Calculated properties

Within rev-vdW-DF2, the band of the antisymmetric Ga-N stretch of NH bonded to three Ga (mixed with the skeletal bend at NH bonded to three Ga; one mode per cell) at the reacting site before the step H* + H* → H2(g) (at two bonded surface atoms (Ga-H and N-H)) on otherwise clean GaN(10-10) (computational cell 1.3 nm² in area) (remark: less sure, as it couples to atoms that were held) is found to have a wave number (harmonic) of 523 cm⁻¹. An O atom (bonded to 2 In and 2 Zn; 3.92 Å from the defect) at an O vacancy (charge +2; the missing O was bonded to 1 In and 2 Zn; nearest metals Zn at 2.2 Å, Zn at 2.3 Å, In at 2.4 Å, Zn at 3.1 Å and In at 3.1 Å) in amorphous phase of In-Ga-Zn-O with 2:1:3 cation stoichiometry was studied in r²SCAN (remark: not checked against measurements; a learned potential made the glass; without the cell's charged background, about 0.2 eV higher per unit of positive charge; with the core hole its sign may differ), where its initial-state O 1s core-level shift (CLS) from the mean O binding energy in the defect-free film equals 0.05 eV and its O 1s binding energy shift in the initial-state approximation, relative to the same atom without the defect equals -0.54 eV. Within r2SCAN+rVV10, the reaction O-[C6H11]* + MoO2Cl2 → O-MoOCl2(O[C6H11])* at a full inhibitor layer of 3-hexyne (bound by hexyne + H* → C6H11*; 2.7 per nm²) on amorphous MoO3, OH coverage 4.1 nm⁻² (native MoOx model) (1.46 nm² of surface per supercell) (remark: not checked against measurements; one patch of a glass that a learned potential made) is found to have an ETS − E(separated reactants) of 0.36 eV, an activation energy from the adsorbed state of 1.10 eV and a reaction energy before product desorption, relative to the separated reactants of -0.91 eV. An O atom (bonded to 2 In and 2 Zn; 2.73 Å from the defect) at an O vacancy (charge 0; the missing O was bonded to 2 In and 2 Zn; nearest metals Zn at 1.7 Å, In at 1.8 Å, In at 2.1 Å, Zn at 2.9 Å and Zn at 3.5 Å) in amorphous InZnO_x (In/Zn = 1/2) was studied in r²SCAN (remark: such values missed their lab check; a learned potential made the glass; it may ionize in a larger cell), where its C_Q(¹⁷O) equals 1.77 MHz and its ηQ equals 0.49. Within B2GP-PLYP-D3(BJ)//ωB97X-D3(BJ), gaseous PH2(SiH3) (name: (silyl)phosphine) (remark: not checked against measurements) is found to have a vertical ionisation energy (VIE) of 9.80 eV and an adiabatic ionization potential of 8.87 eV. Within HSE06 on r2SCAN+rVV10 geometries, perovskite-type CaHfO3 (film orientation: (001), biaxial strain: +1%, SG: P21/m) (remark: not checked against measurements) is found to have a calculated VBM–CBM gap of 6.15 eV. the hcp Ti(0001) / Si-terminated fluorite CoSi2(111) junction (bottom layer named first, 12:7 surface-cell coincidence, residual strain ≤ 1.1%, close-packed rows at 11° to those of the preceding crystal) was studied in PBEsol + Landauer transport (remark: the same calculation in r2SCAN missed its lab check on sharp joins of pure metals; an idealized interface; may not be converged; its magnetic state is unsure), where its specific resistance, ↑ spin channel only equals 5.24 fΩ m² and its specific resistance of the spin-down channel equals 5.22 fΩ m². Within r2SCAN + T-matrix, Y on a lattice site in diamond cubic elemental silicon in Fd-3m (net charge +1, off-centre Y in the optimised geometry) (remark: not checked against measurements; rough, as its electronic state depends on the k-points; sensitive to a small gap between the defect's levels) is found to have a frequency of resonant phonon scattering of 1.7 THz.